Calculated properties

[DFT-PBEsol] RuFeP2 (P21/m), +1% biaxial strain in the (001) plane, other dimensions held: mean distance to the nearest neighbour = 2.270 Å, shortest distance from Ru to its first shell of neighbours = 2.357 Å, longest distance from Ru to its first shell of neighbours = 2.490 Å
[evGW0@r²SCAN] MgTiCl6 (P-3): calculated band gap = 4.8 eV
[TM] Mg4Sc2N (I4/mmm): formation energy = -0.1 eV per atom
[PET-OMat-S (machine-learned potential)] SrCuO6I (P-31c), -2% biaxial strain in the (0001) plane: energy relative to the unstrained cell = 7.448 meV/atom, mean in-plane stress, positive in tension = -4.326 GPa
[LDA (VWN)] PbHgSe2 (Amm2), at 4 GPa: density of states within about 0.2 eV of the Fermi level = 0.331 states/eV per atom, mean Fermi velocity = 4.568 10⁵ m/s
[DFT-PBEsol] InNiGaF6 (P312) (remark: doubtful: two programs disagree under PBEsol): hole mass (harmonic mean over directions) = 3.907 m_e
[SCAN+rVV10] TiPt4S4Se6 (P3m1): calculated band gap = 0.0 eV
[DFT-HSE06] NaCu3ZrSe2S2 (Cmm2): calculated smallest direct gap = 2.916 eV, median energy of the optical transitions = 6.644 eV
[DFT-PBEsol] Li4In2Al2Se3S5 (P1): electron effective mass = 0.31 electron masses
[rev-vdW-DF2] NaHSe (P4/nmm), on the lattice of NaHS: median energy of the optical transitions = 6.344 eV
[DFT-r2SCAN] TaIr3Mg2 (P4/mmm), at 5 GPa: density of states within about 0.2 eV of the Fermi level = 0.325 states/eV per atom, elastic constant C11 = 218.8 GPa, elastic constant C12 = 235.0 GPa, elastic constant C13 = 143.8 GPa, elastic constant C33 = 319.3 GPa, elastic constant C44 = 105.1 GPa
[WC] TiSiC2 (P63mc): electron effective mass = 0.67 electron masses
[DFT-PBEsol] Sr5Ga5Pb (P-6m2): calculated band gap = 0.0 eV
[vdW-DF2] InGaAs2 (P3m1): volume = 29 Å³ per atom
[SevenNet-l3i5 (machine-learned potential)] Fe7Pd2 (P-3m1): elastic constant C44 = 25.24 GPa, Poisson's ratio (Hill average) = 0.411, longitudinal speed of sound in a polycrystal = 4.707 km/s, transverse speed of sound in a polycrystal = 1.832 km/s, elastic Debye temperature = 265.0 K
[optB86b-vdW] MnRh2In (P4/mmm), -2% biaxial strain in the (001) plane: density of states within about 0.2 eV of the Fermi level = 0.630 states/eV per atom, mean Fermi velocity = 2.630 10⁵ m/s, spin polarisation near the Fermi level = 70.48 %, largest spin moment on one atom = 3.467 μB, energy relative to the unstrained cell = 8.705 meV/atom, mean in-plane stress, positive in tension = -4.275 GPa
[vdW-DF-cx] Rb2TeI6 (Fm-3m): volume = 43 Å³ per atom
[r²SCAN+rVV10] CaNi2Pd2Ga6 (Amm2): density of states within about 0.4 eV of the Fermi level = 0.358 states/eV per atom
[DFT-PBEsol] YSc3InN5 (Imm2): hole mass (harmonic mean over directions) = 0.450 m_e, median energy of the optical transitions = 4.417 eV
[WC] Ni2In (Cmcm) (remark: doubtful: it includes the strain energy of another functional's geometry): energy relative to the P63/mmc structure = -22.77 meV/atom
[PET-OMat-S (machine-learned potential)] CuCo4 (I4/m) (remark: without LO-TO splitting): highest zone-center phonon = 256 cm⁻¹
[rSCAN] Sc2Cu6Ge (C2/m), at 9 GPa: density of states within about 0.2 eV of the Fermi level = 0.471 states/eV per atom
[DFT (LDA)] Ta3TiCr2Pt2 (I4mm): density of states within about 0.2 eV of the Fermi level = 0.779 states/eV per atom
[DFT-r2SCAN] NbCr6Mo (P4/mmm), +1.12% shear strain between [100] and [001]: calculated band gap = 0.0 eV